| compound | space group | theory | fully spin-polarised energy range at the top of the valence band [eV] | energy of the other spin channel's band edge above the conduction band minimum [eV] |
|---|---|---|---|---|
| monoclinic barium plutonium molybdenum oxide (Ba₃Pu₂MoO₉) | Pc, no. 7 | r²SCAN+U | 0.45 | 0.11 |
| orthorhombic Ba₂Ru₃O₉(OH) | P2₁2₁2₁, no. 19 | DFT (r2SCAN) | 0.14 | 0.21 |
| monoclinic chromium fluoride (CrF₂) | P2₁/c, no. 14 | r²SCAN+U | 4.80 | 0.65 |
| trigonal EuGaTeO₆ | P312, no. 149 | DFT (r2SCAN) | 0.33 | 3.25 |
| monoclinic rubidium actinium neptunium selenide (Rb₂AcNpSe₄) | P2/m, no. 10 | r²SCAN+rVV10 | 1.61 | 0.28 |
| Na4CuPoO6 | C2/c | r²SCAN+U | 0.44 | 0.07 |
| Yb₂Ge₂O₇ pyrochlore | - | DFT (r2SCAN) | 0.33 | 2.97 |
| Ni2Mn3Cr(PO4)6 | P1 | r²SCAN+U | 0.28 | 0.24 |
| orthorhombic V₃O₅F | Pmn2₁, no. 31 | r²SCAN+U | 1.65 | 1.26 |
| TaCoRuSn | F-43m | DFT (r2SCAN) | 0.26 | 0.09 |
| rhombohedral rubidium beryllium chromium fluoride (RbBe₂CrF₈) | R3̄, no. 148 | r²SCAN+U | 1.23 | 0.83 |
| monoclinic thulium rhenium oxide (Tm₅Re₂O₁₂) | C2/m, no. 12 | DFT (r2SCAN) | 0.32 | 0.18 |